Computed values

* tetragonal CuKTe2 (space group P4/mbm, no. 127): DFT-HSE06 theoretical least direct gap 1.07 eV
* orthorhombic Ag5AsCl2S4 (space group Amm2, no. 38): DFT-r2SCAN electronic permittivity by r2SCAN 6.42
* tetragonal Bi2LaLi (space group P4/nmm, no. 129): DFT-r2SCAN phonon-limited resistivity at 300 K along the best direction in r2SCAN 24.52 μΩ cm
* triclinic In2O7W2 (space group P-1, no. 2): r2SCAN with independent particles and HSE06's gap, at long wavelengths long-wave birefringence by independent particles 0.449, long-wave refractive index by independent particles 2.45
* monoclinic FH5O2 (space group P21, no. 4): DFT-r2SCAN net magnetic moment 0.00 μB/atom
* tetragonal Al5LiNi (space group P4/mmm, no. 123): linear response in PBEsol electron-phonon coupling λ 0.34
* rhombohedral CaTiO3 (calcium titanium oxide) (space group R-3, no. 148): DFT-PBEsol net magnetic moment 0.00 μB/atom
* MnCl3 (space group P31): DFT-HSE06 theoretical band gap 1.61 eV
* rhombohedral As2HgK4 (space group R-3m, no. 166): the Wannier-Mott model (on r2SCAN's masses and permittivity) radius of the exciton by the Wannier-Mott model 9.7 Å, binding energy of the exciton by the Wannier-Mott model 0.161 eV
* Cs3(PF6)2I (space group R-3c): r2SCAN+rVV10 energy above competing phases 13 meV/atom
* Li5Cu2Si2 (space group P-3m1): DFT-r2SCAN highest vibration at Γ, without the longitudinal shift 457 cm⁻¹, lowest optical vibration 85 cm⁻¹, root-mean-square frequency of the vibrations 303 cm⁻¹
* trigonal Cu3I7Se2Sn4 (space group P3m1, no. 156): HSE06+D3 formation energy -0.39 eV/atom
* tetragonal H3Li3Pd (space group P4/mmm, no. 123): DFT-r2SCAN density 3.29 g/cm³, energy above competing phases 8 meV/atom, cohesive energy 2.72 eV/atom, states at Fermi level 0.05 per eV per atom
* cubic NaAu (sodium auride) (space group Pm-3m, no. 221): DFT-r2SCAN theoretical band gap 0.00 eV
* In2Zr(BO3)2 (space group R-3): DFT-HSE06 theoretical least direct gap 3.64 eV, density 4.15 g/cm³, energy above competing phases 69 meV/atom
* tetragonal F5ORb2V (space group I4mm, no. 107): DFT-r2SCAN formation energy -3.06 eV/atom